DFT results

| formula | case | theory | remark | surface-normal component of the infrared intensity per cell [km/mol] |
|---|---|---|---|---|
| hydroxylated (101) face of α-cristobalite SiO$_2$ with 4.9 OH nm⁻² present as single silanols | band of the O-H stretch of weakly hydrogen-bonded OH bonded to Si (the higher in wavenumber of 2 such; one mode per cell) at the reacting site before the step O-Hf(C5H5)2Cl* + H2O → O-Hf(C5H5)2(OH)* + HCl (earlier: HfCp2Cl2 binds at O-H and loses Cl as HCl), lateral cell size 1.6 nm² | rev-vdW-DF2 | not checked against measurements | 5.8 |